crystal	system	functional	remark	¹⁷O NMR quadrupolar coupling parameter C_Q [MHz]
low-density amorphous structure of InGaZnO4 at 5.24 grams per cubic centimetre	O atom (bonded to 2 In and 1 Ga; 3.67 Å from the defect) at an O vacancy holding one H (charge +1; as H on metal; the missing O was bonded to 2 Ga and 1 Zn; nearest metals Ga at 1.7 Å, Zn at 1.8 Å, Ga at 2.8 Å, Zn at 3.4 Å and Ga at 3.7 Å)	HSE06 on r²SCAN geometries	such values missed their lab check; a learned potential made the glass; the structure isn't a minimum in HSE06; includes a lasting rearrangement of the glass	5.25